First-principles data

formula & symmetry & method & result \\
\hline
Rb3Pb2PaO6 & P-3m1 & r2SCAN & electrons per atom (filled shells, Pa 6d) 1.8; band centre from the valence band top (filled shells, Pa 6d) -2.55 eV; electrons per atom (filled shells, Pa 5f) 1.5; band centre from the valence band top (filled shells, Pa 5f) -1.58 eV; electrons per atom (filled shells, O 2p) 4.9; band centre from the valence band top (filled shells, O 2p) -1.63 eV \\
Sr$_{6}$CdSnB$_{6}$O$_{18}$ & R$\bar{3}$, No. 148 & r2SCAN & electrons per atom (filled shells, Cd 4d) 9.9; band centre from the valence band top (filled shells, Cd 4d) -5.97 eV; electrons per atom (filled shells, Sn 5s) 0.6; band centre from the valence band top (filled shells, Sn 5s) -7.67 eV; electrons per atom (filled shells, Sn 5p) 1.0; band centre from the valence band top (filled shells, Sn 5p) -5.19 eV \\
lead magnesium nickel fluoride PbMgNiF$_{6}$ & P$\bar{3}$1c, No. 163 & r2SCAN+U shifted to the HSE06 gap & onset of direct absorption at 1 per μm 6.09 eV; computed onset above band gap 0.10 eV; onset of direct absorption at 10 per μm 6.83 eV; direct absorption at 589 nm 0.00 per μm; efficiency of an ideal solar cell 0.5 μm thick by direct absorption 0.0 % \\
copper magnesium indium sulfide Cu$_{2}$MgIn$_{2}$S$_{5}$ & Cm, No. 8 & r2SCAN & bulk modulus 70 GPa \\
plutonium beryllium hydride PuBe$_{4}$H$_{12}$ & Im$\bar{3}$, No. 204 & HSE06 & computed band gap 3.06 eV \\
Ni2Fe3Cr(PO4)6 & R3 & r2SCAN+U & gap slope with pressure 26.1 meV/GPa; computed gap slope with log volume -3.71 eV; computed least direct gap slope with log volume -3.71 eV; log moment slope with log volume 0.24; hydrostatic bulk modulus 142 GPa \\
C$_{7}$H$_{3}$F$_{3}$O$_{2}$ & P2$_{1}$/c, No. 14 & r2SCAN+rVV10 & mean Bader basin volume (C) 8.5 Å³; mean Bader basin volume (H) 4.1 Å³; mean Bader basin volume (O) 16.2 Å³; mean Bader basin volume (F) 15.3 Å³ \\
C$_{12}$H$_{22}$CoO$_{6}$ & P$\bar{1}$, No. 2 & r2SCAN+rVV10 & electrons per atom (filled shells, Co 3d) 7.2; band centre from the valence band top (filled shells, Co 3d) -1.94 eV; electrons per atom (filled shells, H 1s) 0.6; band centre from the valence band top (filled shells, H 1s) -6.41 eV; electrons per atom (filled shells, C 2p) 2.8; band centre from the valence band top (filled shells, C 2p) -6.38 eV \\
Rb2Pb3Br8 & C2/m & r2SCAN+rVV10 & nearest neighbours (Pb–Br) 2.95 Å; nearest neighbours (Rb–Br) 3.37 Å \\
Na2CuAuTe2 & P-6m2 & r2SCAN+rVV10 & field gradient Vzz (Na) 0.08 ×10²¹ V/m²; field gradient's asymmetry (Na) 0.00; quadrupole coupling size (Na) 0.211 MHz; highest NQR line (Na) 0.105 MHz; field gradient Vzz (Cu) 5.88 ×10²¹ V/m²; field gradient's asymmetry (Cu) 0.00 \\
Sc2Mn4Si5 & Ibam & r2SCAN & nearest neighbours (Si–Si) 2.39 Å; nearest neighbours (Mn–Si) 2.42 Å; nearest neighbours (Sc–Si) 2.64 Å \\
Ti-Cu-Zn compound TiCuZn$_{6}$ & Amm2, No. 38 & r2SCAN & field gradient Vzz (Ti) 1.50 ×10²¹ V/m²; field gradient's asymmetry (Ti) 0.13; quadrupole coupling size (Ti) 8.93 MHz; highest NQR line (Ti) 1.91 MHz; field gradient Vzz (Cu) 1.33 ×10²¹ V/m²; field gradient's asymmetry (Cu) 0.20 \\
lanthanum cobalt indium germanide La$_{2}$Co$_{4}$InGe$_{3}$ & P$\bar{4}$m2, No. 115 & r2SCAN & net magnetic moment 0.00 μB/atom \\
In$_{2}$Ba$_{2}$As$_{2}$P & C2/m, No. 12 & r2SCAN+rVV10 & colour CIELAB (L*) 64; colour CIELAB (a*) 0.00; colour CIELAB (b*) -5; colour CIELAB (C*) 5 \\
Y3ScSb2 & Immm & r2SCAN+rVV10 & site moments (Sc) 0.63 μB \\
calcium vanadium oxide CaV$_{4}$O$_{8}$ & C2/m, No. 12 & r2SCAN+U & elastic constant (C44) 23.1 GPa; elastic constant (C55) 22.7 GPa; elastic constant (C66) 84.1 GPa; elastic constant (C15) -4.7 GPa; elastic constant (C25) 11.3 GPa; elastic constant (C35) 3.0 GPa \\
Li2NpPuBr8 & P-1 & r2SCAN+rVV10 & hole mass (at 6° from c) 7.3 m_e; hole mass (at 13° from [110]) 14 m_e \\
Ca4LaAg2 & P21/m & r2SCAN & electrons per atom (filled shells, La 5d) 2.5; band centre from the Fermi level (filled shells, La 5d) -1.03 eV; electrons per atom (filled shells, La 4f) 0.1; band centre from the Fermi level (filled shells, La 4f) -0.97 eV; electrons per atom (filled shells, Ag 4d) 9.9; band centre from the Fermi level (filled shells, Ag 4d) -5.08 eV \\
La-Pd-Ag compound La$_{2}$Pd$_{15}$Ag$_{2}$ & R$\bar{3}$m, No. 166 & r2SCAN & nearest neighbours (Pd–Pd) 2.63 Å; nearest neighbours (Ag–Ag) 2.67 Å; nearest neighbours (La–Pd) 3.18 Å \\
SrRuIrB2 & I-4m2 & r2SCAN & permittivity at 633 nm (ε1) 8.0; permittivity at 633 nm (ε2) 8.1 \\
Ca-Y-Co compound CaYCo & Cmcm, No. 63 & r2SCAN & elastic constant (C44) 22.4 GPa; elastic constant (C55) 20.8 GPa; elastic constant (C66) 28.2 GPa \\
CsCeAuTe3 & Cmcm & r2SCAN+rVV10 shifted to the HSE06 gap & refractive index at 589 nm (along a) 3.21; refractive index at 589 nm (along b) 2.88; refractive index at 589 nm (along c) 2.65 \\
Fe2ScCl8 & Cm & r2SCAN+U+rVV10 & field gradient Vzz (Sc) 1.17 ×10²¹ V/m²; field gradient's asymmetry (Sc) 0.30; quadrupole coupling size (Sc) 6.24 MHz; highest NQR line (Sc) 1.33 MHz \\
CuSr$_{3}$Sb$_{2}$O$_{9}$ & C2/m, No. 12 & r2SCAN+U & electrons per atom (filled shells, O 2p) 5.2; band centre from the valence band top (filled shells, O 2p) -2.58 eV \\